DFT results

According to r2SCAN, Nd3Ir4Sn13 in Pm-3n has an electron occupation of the 5p subshell per tin atom of 2.5 and an occupied Sn 5p band centre relative to E_F of -3.38 eV. According to r2SCAN, hexagonal B4MgW in P6/mmm has a density of electronic states at ε_F of 0.13 per eV per atom. At the r²SCAN+U level, Na8Fe2O7 in P21/c shows a net spin moment of 0.00 μB/atom. At the r2SCAN level, monoclinic GeMg4S6 in Cc shows an electron occupation of the 4s subshell per germanium atom of 1.2, a DOS-weighted average of E − E_VBM over occupied Ge 4s states of -10.04 eV, an electron occupation of the 4p subshell per germanium atom of 2.3, an electron occupation of the 3p subshell per sulfur atom of 5.1 and a DOS-weighted average of E − E_VBM over occupied S 3p states of -1.93 eV. According to r²SCAN shifted to the HSE06 gap, rhombohedral Ca2O6SbY in R3 has an optical absorption edge at 1 μm⁻¹ (direct transitions only) of 5.91 eV, a theoretical offset of the absorption onset above the band gap of 0.28 eV, an optical absorption edge at 10 μm⁻¹ (direct transitions only) of 6.27 eV, an α_direct at λ = 589 nm of 0.00 per μm and a maximum theoretical PV efficiency for a 0.5-micrometer-thick absorber (direct absorption only) of 0.0 %. According to r2SCAN, monoclinic BiCu2Pd8 in C2/m has a mean interband ε″ (800–2500 nm) of 52. At the r2SCAN level, Tl3Ca2SbO6 in C2/m shows an electron occupation of the 5p subshell per antimony atom of 1.1, a DOS-weighted average of E − E_VBM over occupied Sb 5p states of -4.15 eV, an electron occupation of the 2p subshell per oxygen atom of 5.1 and a DOS-weighted average of E − E_VBM over occupied O 2p states of -2.03 eV. At the r2SCAN level, orthorhombic Ca2Cu3GaO9Sr2 in Ima2 shows an elastic stiffness C44 of 65.8 GPa, an elastic stiffness C55 of 51.6 GPa and an elastic stiffness C66 of 53.1 GPa.